Calculated properties

Al replacing Ti at the (113) twin boundary in C54-phase TiSi$_2$, substituting on the most compressed Ti site, one solute atom per 0.72 nm², with a the shortest axis and c the longest by r²SCAN (remark: not checked against measurements) -> impurity segregation energy with respect to a substitutional lattice site in bulk TiSi$_2$ (negative if bound) -0.19 eV
substitutional Mn on the Ti site at the coherent C54 TiSi$_2$(001)/O-terminated α-quartz SiO$_2$(0001) interface, solute coverage of one atom per 0.59 nm², surface unit cells matched 1:1, relative rotation 0.1°, -2.9% and -3.4% strain on SiO$_2$, a < b < c setting by GGA-PBEsol (remark: not checked against measurements; an idealized interface, with no sites tried inside the SiO2) -> solute binding energy at the most stable site relative to a substitutional site in bulk TiSi$_2$, negative if bound -0.19 eV
Ti substituting for Si at the coincidence interface of C54 TiSi2(001) with Ti-terminated TiN(111), area per antisite 1.38 nm², commensurate at 7:19 surface cells, twist angle of 4.2°, in-plane strains of -3.1% and -3.6% in TiN, lattice axes labelled a < b < c by GGA-PBEsol (remark: not checked against measurements; an idealized interface, with no sites tried inside the TiN; a lower, rearranged form isn't counted; the host has moments that may be an artifact; the interface was relaxed in a higher electronic state) -> solute binding energy at the most stable site relative to a substitutional site in bulk TiSi$_2$, negative if bound -0.80 eV